Simulation summary

According to rev-vdW-DF2, SiHCl3(ads) → SiHCl2(ads) + Cl(ads) on TiSi(210) (Si termination, b < c < a setting) (remark: this method missed its lab check; the barrier may be too low, as DFT didn't follow the whole path) has a transition-state energy relative to the adsorbed reactant of 0.20 eV and an E_a,app (from the gas-phase reactant) of -1.25 eV.
At the RPBE//rev-vdW-DF2 level, H loss from cyclo[CH2CH2CH2CH2CH2CH2]* to the surface, giving cyclo[CH2CH2CH2CH2CH2CH]* + H*, on Rh(111) (remark: the reactant is unbound in this method, so this means little) shows a transition-state energy relative to the adsorbed reactant of 0.89 eV.
According to rev-vdW-DF2, CH3NCH* → CH3N* + CH* on Al/Co-terminated CoAl(110) (remark: this method missed its lab check) has a transition-state energy relative to the adsorbed reactant of 1.09 eV.
According to RPBE//rev-vdW-DF2, the reaction Ti(cyclo[CCHCHCHCH])(Cp)* → Ti(Cp)* + cyclo[CCHCHCHCH]* on Al-terminated Al3Ti(110) has a transition-state energy relative to the adsorbed reactant of 0.47 eV.